According to r2SCAN, the (10-11) NbHf4C5 surface (space group R-3m, no. 166) (outermost layer a half layer of C, subsurface Hf, C, Hf, C and Nb) has a γ_surf of 3.57 J/m².
At the r2SCAN with HSE06 band edges level, a Si_Mg center in chalcopyrite MgSiAs2 (space group I-42d, no. 122) shows a full width at half maximum of the emission band at room temperature for hole capture at charge +1 of 0.33 eV.
According to r2SCAN, a random alloy of CuTi1.5Co0.5S4 (space group Fd-3m) has an average nearest-neighbor distance d(Ti–S) of 2.44 angstrom and an average nearest-neighbor distance d(Co–S) of 2.31 angstrom.
According to r2SCAN, the (10-10) surface of Nb3VS6 (space group P6322) (ending in half a plane of Nb2S4 over Nb2VS4) has an electron work function of 4.44 eV.
According to r2SCAN, the (1 1 0) Na2CsBO3 surface (space group Pmmn, no. 59) (outermost layer a half layer of Cs, subsurface Na) has a mean in-plane tensile surface stress of 0.8 N/m.
At the r2SCAN with HSE06 band edges level, a V_O center in BaZn2As2O8 (space group P21/c, no. 14) (atomic position 4e: 0.44, 0.64, 0.62) (remark: further charges may be stable) shows a (+2/0) level relative to the valence band maximum of 2.00 eV and a (+2/0) level's depth below the conduction band minimum of 3.20 eV.
According to HSE06, Mg on Cu's site in LiCuO (space group I4/mmm) has a (+1/0) level relative to the valence band maximum of 1.84 eV and a (+1/0) level's depth below the conduction band minimum of 0.45 eV.
According to r2SCAN+rVV10, the (100) surface of Sn5O6 (space group P21/c) (ending in Sn over O, O, Sn and O, from the bulk band edges) has a valence band maximum below the vacuum level of 5.00 eV.
According to HSE06, the Sr_Hf–Y_Zr complex in ZrHfO4 (space group Pc, no. 7) (modeled as an ordered alloy) (remark: the host may rearrange around Sr_Hf–Y_Zr(0)) has a (0/-1) level relative to the valence band maximum of 0.82 eV and a (0/-1) level's depth below the conduction band minimum of 4.76 eV.
At the r2SCAN level, a dilute Pt solute in Ru7Ta (space group P-6m2, no. 187) (remark: it replaces Ru; with a chemical potential of 0.0 eV for the replaced atom) shows a solution energy E_sol (elemental solute reference) of -0.75 eV.
According to r2SCAN+U+rVV10, the (1 0 0) N2H8VOF4 surface (space group Pna21, no. 33) (outermost layer a half layer of H, subsurface NH2 (out of NH2V), O, 2 F (out of HF2), H (out of HF2), V (out of NH2V), H, H, a half layer of H and H, from the bulk band edges) has a conduction band minimum below the vacuum level of 2.90 eV.
At the r2SCAN+rVV10 with HSE06 band edges level, a Vac_Cu center in VNbCu6Te8 (space group P-42m, no. 111) (2f site at (0.5, 0, 0.5), at the chemical potential limit giving the lowest defect formation energy) shows a formation energy at the VBM for charge state 0 of 1.09 eV and a formation energy at the VBM for charge state -1 of 1.16 eV.
According to r2SCAN, the (3 1 -1) MoSrBa2O6 surface (space group C2/m, no. 12) (outermost layer O, subsurface O and O) has a calculated band gap energy at the crystal face of 2.10 eV.
According to r2SCAN, F on O's site next to Mg on Si's site in alpha-quartz SiO2 (space group P3221) (remark: F_O–Mg_Si(-3) may not be converged; at or just beyond a band edge in HSE06) has a (-1/-3) level relative to the valence band maximum of 6.92 eV.
At the r2SCAN level, a random alloy of BeS1−xSex (x = 0.892) (space group F-43m, no. 216) shows a volume per atom of 16.9 Å³ per atom.
According to r2SCAN, a random alloy of Sc0.7Ti2.3InN (space group Pm-3m, no. 221) has a volume per atom of 15.4 Å³ per atom.